Computed values

When orthorhombic Ta2RuO7 (space group Pnna, No. 52) is calculated with r2SCAN+rVV10, the net magnetization is 0.00 Bohr magnetons per atom.
We ran DFT (r2SCAN) on orthorhombic VCrBaOS2 (space group Imma, No. 74) and found that its ΔEf is -1.82 eV atom⁻¹.